Computed values

crystal & case & method & remark & result \\
\hline
gas-phase ion-pair formation e⁻ + GaMe2(NEt2) → GaMe(NEt2)⁺ + CH3⁻ + e⁻ & - & PBE0-D3(BJ)//ωB97X-D3(BJ) & not checked against measurements & thermodynamic energy threshold E_thr at 0 K 8.90 eV \\
gallium zinc oxide (amorphous, 1 Ga per 5 Zn) & O atom (neighbours Ga at 1.84 Å (which has 4 O), Zn at 1.84 Å (3 O), Zn at 1.90 Å (4 O); 3.41 Å from the defect) at an O vacancy holding one H (charge +1; as H on metal; the missing O was bonded to 4 Zn; nearest metals Zn at 1.7 Å, Zn at 2.1 Å, Zn at 2.8 Å, Zn at 3.2 Å and Zn at 3.6 Å) & r2SCAN ΔSCF & not checked against measurements; a learned potential made the glass; includes a lasting rearrangement of the glass; without the cell's charged background, about 0.2 eV higher per unit of positive charge & oxygen 1s core-level binding energy minus its mean value in the film without defects 0.67 eV \\
H2O(ad) + I(ad) → HI(ad) + OH(ad) on RhSi(011) (MnP prototype, Si termination, b < a < c) & - & harmonic transition-state theory on optB88-vdW//rev-vdW-DF2 & the same calculation in rev-vdW-DF2 missed its lab check on barriers; a lower minimum lies just before the saddle; the saddle is mainly another motion than the bond's breaking & lg(kf/s⁻¹) at 200 °C, site-normalised, unit coverages 9.6; lg(kf/s⁻¹) at 300 °C, site-normalised, unit coverages 10.0; lg(kf/s⁻¹) at 400 °C, site-normalised, unit coverages 10.3 \\
reaction intermediate of TiI4 + AlH3 → TiHI3 + AlH2I (ligand exchange, gas phase) & singlet, with both the old and the new bonds & ωB97X-D3(BJ) & - & entropy difference ΔS vs. free reactants (298 K, 1 bar) -144.4 J/(mol K); length of the additional Ti-Al bond between the two reactants 2.59 Å; Mayer bond order for the additional inter-reactant Ti-Al bond 0.50; length of the additional Ti-H bond between the two reactants 1.87 Å; Mayer bond order for the additional inter-reactant Ti-H bond 0.40; Hirshfeld charge of the first reactant fragment -0.09 e \\